Simulation summary

crystal  symmetry  functional  remark  result
Ca2ZnO3 (calcium zinc oxide)  C2/m, #12  vdW-DF-cx  doubtful  reciprocal of the direction-averaged inverse hole effective mass 1.652 m₀
ZrTi3N2 (zirconium titanium nitride)  Amm2, #38  RPA@r²SCAN  -  E_mix (ref. Zr2N and Ti2N, both Pnnm) 39.00 meV/atom